Compound	Symmetry	Theory	Result
trigonal copper scandium selenide CuScSe2	P3m1, #156	r2SCAN meta-GGA	hydrostatic charge constant (d_h) 2.0 pC/N; minimum principal strain per unit electric field along the polar axis 0.6 pC/N; maximum shear-mode piezoelectric charge coefficient 10.4 pC/N; maximum thickness-shear mode (TSM) coupling k² 1.6 %
tetragonal strontium palladium silicide SrPd2Si2	I4/mmm, #139	PBEsol, Reuss's bound at 300 K	Reuss-averaged bulk modulus at 300 K (PBEsol) 97 GPa
Hf9Zr	P-6m2	r2SCAN meta-GGA	magnetic moment 0.00 μ_B/atom
tetragonal LiDyPb2 intermetallic	P4/mmm, #123	r2SCAN meta-GGA	calculated density 9.62 g/cm³; decomposition energy (negative if stable) 90 meV/atom; density of states at the Fermi level 0.55 per eV per atom
hexagonal barium arsenide Ba5As3	P6_3/mcm, #193	r2SCAN+rVV10	V/N 36.9 Å3/atom
PdRhO2	P63/mmc	r2SCAN meta-GGA	calculated density 8.32 g/cm³; decomposition energy (negative if stable) -17 meV/atom; atomization energy per atom 4.54 eV per atom; density of states at the Fermi level 0.15 per eV per atom
monoclinic indium gallium selenide InGa2Se3	C2/m, #12	r2SCAN+rVV10 with independent particles and HSE06's gap	independent-particle electronic dielectric constant 7.35; spread of the absorption onset energy E_onset between polarisations 1.30 eV; photovoltaic efficiency limit for an absorber thickness of 500 nm 25.1 %; α(589 nm) 1.77 per μm
ilmenite-type TiSnO3	-	r2SCAN+rVV10	formation energy from the elements -2.59 eV per atom
hexagonal titanium niobium carbide Ti2NbC3	P6_3/mmc, #194	r2SCAN meta-GGA	calculated bandgap 0.00 eV
tetragonal lanthanum palladium silicide LaPd2Si2	I4/mmm, #139	r2SCAN meta-GGA	phonon-limited electrical resistivity at 300 K in the lowest-resistivity direction 10.78 μΩ cm; resistivity anisotropy ρ_max/ρ_min 2.36; phonon contribution to the resistivity at 77 K (Ziman formula, r2SCAN meta-GGA) 3.03 μΩ cm; temperature coefficient of resistivity (TCR) due to electron-phonon scattering at 300 K, calculated with r2SCAN 0.36 % per K; r2SCAN Drude scattering time τ at 300 K 10.2 fs; Drude plasma frequency calculated with r2SCAN 5.23 eV
hexagonal BaSn4 intermetallic	P6/mmm, #191	a learned potential, on a structure that the potential relaxed and DFT didn't	volume of the MLFF-optimized structure without DFT optimization 29.94 Å3/atom; MLIP formation energy (MLIP-relaxed structure, no DFT relaxation) -0.382 eV per atom; MLP-predicted formation energy with respect to competing phases for a structure relaxed by the MLP only, without DFT 43 meV/atom
Y2TcH5	I4mm	r2SCAN meta-GGA	magnetic moment 0.00 μ_B/atom